Computed values

Task: estimate the ωB97M-V/SMD//B3LYP-D4 result for OH⁻-induced splitting of SiF₃-OSi(OH)₂F (SiO₂ model cluster) at its Si–O bond under aqueous conditions (3 additional explicit H₂O, etchant at 1 mol L⁻¹, associative reaction path) (remark: this method missed its lab check).
Answer: electronic part (gas phase) of the Gibbs activation barrier at 25 °C 108.4 kJ mol⁻¹, continuum solvation contribution to the Gibbs energy of activation at 25 °C -40.2 kJ mol⁻¹, zero-point vibrational energy (ZPVE) contribution to the Gibbs energy of activation at 25 °C -8.1 kJ mol⁻¹, thermal enthalpy correction to ΔG‡ (excluding ZPE) at 25 °C -7.1 kJ mol⁻¹ and entropy correction (-TΔS) to the Gibbs activation energy at 25 °C 17.2 kJ mol⁻¹

Task: estimate the ωB97M-V/SMD//B3LYP-D4 result for the aqueous-phase reaction of HF and H₃O⁺ with the Si cluster model SiH(SiH₃)₂-SiH₃ that breaks the Si–Si bond (extra explicit H2O: 3, etchant: 1 mol/L, preassociated, mechanism: associative) (remark: this method missed its lab check).
Answer: electronic part (gas phase) of the Gibbs activation barrier at 25 °C 232.9 kJ mol⁻¹, continuum solvation contribution to the Gibbs energy of activation at 25 °C -145.5 kJ mol⁻¹, zero-point vibrational energy (ZPVE) contribution to the Gibbs energy of activation at 25 °C 6.6 kJ mol⁻¹, thermal enthalpy correction to ΔG‡ (excluding ZPE) at 25 °C 1.8 kJ mol⁻¹ and entropy correction (-TΔS) to the Gibbs activation energy at 25 °C 50.0 kJ mol⁻¹

Task: estimate the ωB97M-V/SMD//B3LYP-D4 result for the aqueous cleavage of the Si-Br bond of Si(SiH3)3-Br (a cluster model of silicon after a halogen's etch) by HO2⁻ (keeping its O-O bond) (3 additional explicit H₂O, etchant at 1 mol L⁻¹, associative reaction path) (remark: this method missed its lab check; rough, as its top isn't a saddle).
Answer: electronic part (gas phase) of the Gibbs activation barrier at 25 °C -80.0 kJ mol⁻¹, continuum solvation contribution to the Gibbs energy of activation at 25 °C 53.3 kJ mol⁻¹, zero-point vibrational energy (ZPVE) contribution to the Gibbs energy of activation at 25 °C 7.0 kJ mol⁻¹, thermal enthalpy correction to ΔG‡ (excluding ZPE) at 25 °C 2.4 kJ mol⁻¹ and entropy correction (-TΔS) to the Gibbs activation energy at 25 °C 48.3 kJ mol⁻¹

Q: What does ωB97M-V/SMD//B3LYP-D4 give for Si-Cl cleavage by HF(aq) in Si(OH)₃-Cl (direct mechanism with no adduct intermediate, 3 additional explicit waters, etchant concentration 1 mol/L) (remark: this method missed its lab check)?
A: The electronic part (gas phase) of the Gibbs activation barrier at 25 °C is 4.0 kJ mol⁻¹, the continuum solvation contribution to the Gibbs energy of activation at 25 °C is -7.6 kJ mol⁻¹, the zero-point vibrational energy (ZPVE) contribution to the Gibbs energy of activation at 25 °C is 2.2 kJ mol⁻¹, the thermal enthalpy correction to ΔG‡ (excluding ZPE) at 25 °C is 0.7 kJ mol⁻¹ and the entropy correction (-TΔS) to the Gibbs activation energy at 25 °C is 46.9 kJ mol⁻¹.

Q: What does ωB97M-V/SMD//B3LYP-D4 give for the aqueous cleavage of the In-N bond of [In(OH)3-NH2]⁻ (a cluster model of InN in an alkali) by H2O2 (keeping its O-O bond) (3 further explicit waters, etchant at 1 mol/L, a path on which the metal first binds the new group) (remark: this method missed its lab check; the metal has fewer neighbors than in many solids, so may react far more easily than its film; the metal may hold too few waters; ωB97M-V's barriers on metals are below measured ones)?
A: The electronic part (gas phase) of the Gibbs activation barrier at 25 °C is 26.6 kJ mol⁻¹, the continuum solvation contribution to the Gibbs energy of activation at 25 °C is 10.7 kJ mol⁻¹, the zero-point vibrational energy (ZPVE) contribution to the Gibbs energy of activation at 25 °C is -2.6 kJ mol⁻¹, the thermal enthalpy correction to ΔG‡ (excluding ZPE) at 25 °C is -0.3 kJ mol⁻¹ and the entropy correction (-TΔS) to the Gibbs activation energy at 25 °C is 0.4 kJ mol⁻¹.

Q: What does ωB97M-V/SMD//B3LYP-D4 give for HF₂⁻-induced splitting of Si(OH)F₂-OSiH₃ (SiO₂ model cluster) at its Si–O bond under aqueous conditions (no further explicit waters, etchant at 1 mol/L, associative path) (remark: this method missed its lab check; with so few waters the separated reactants lie too high, so the etchant seems too reactive)?
A: The electronic part (gas phase) of the Gibbs activation barrier at 25 °C is 37.5 kJ mol⁻¹, the continuum solvation contribution to the Gibbs energy of activation at 25 °C is 11.1 kJ mol⁻¹, the zero-point vibrational energy (ZPVE) contribution to the Gibbs energy of activation at 25 °C is -3.5 kJ mol⁻¹, the thermal enthalpy correction to ΔG‡ (excluding ZPE) at 25 °C is -1.7 kJ mol⁻¹ and the entropy correction (-TΔS) to the Gibbs activation energy at 25 °C is 3.6 kJ mol⁻¹.

Q: What does ωB97M-V/SMD//B3LYP-D4 give for aqueous-phase H₂F₃⁻ attack cleaving the B–O linkage of a B(OH)₂-OSi(OH)₃ cluster representing borosilicate glass (3 additional explicit H₂O, etchant at 1 mol L⁻¹, associative reaction path) (remark: this method missed its lab check)?
A: The electronic part (gas phase) of the Gibbs activation barrier at 25 °C is -77.1 kJ mol⁻¹, the continuum solvation contribution to the Gibbs energy of activation at 25 °C is 38.9 kJ mol⁻¹, the zero-point vibrational energy (ZPVE) contribution to the Gibbs energy of activation at 25 °C is 11.0 kJ mol⁻¹, the thermal enthalpy correction to ΔG‡ (excluding ZPE) at 25 °C is -3.9 kJ mol⁻¹ and the entropy correction (-TΔS) to the Gibbs activation energy at 25 °C is 65.9 kJ mol⁻¹.

Task: estimate the ωB97M-V/SMD//B3LYP-D4 result for the aqueous cleavage of the Zn-O bond of Zn(OH)(H2O)2-OZn(OH)(H2O)2 (a cluster model of an oxide of In, Ga, Zn or Sn, such as IGZO or ITO) by H2O2 (keeping its O-O bond) (3 additional explicit H₂O, etchant at 1 mol L⁻¹, path starting with binding of the new group at the metal center) (remark: this method missed its lab check; the metal has fewer neighbors than in many solids, so may react far more easily than its film; the metal may hold too few waters; ωB97M-V's barriers on metals are below measured ones; forms with a further bridge, which can be much lower, were left out).
Answer: electronic part (gas phase) of the Gibbs activation barrier at 25 °C 43.2 kJ mol⁻¹, continuum solvation contribution to the Gibbs energy of activation at 25 °C -6.4 kJ mol⁻¹, zero-point vibrational energy (ZPVE) contribution to the Gibbs energy of activation at 25 °C -5.9 kJ mol⁻¹, thermal enthalpy correction to ΔG‡ (excluding ZPE) at 25 °C 1.2 kJ mol⁻¹ and entropy correction (-TΔS) to the Gibbs activation energy at 25 °C -3.9 kJ mol⁻¹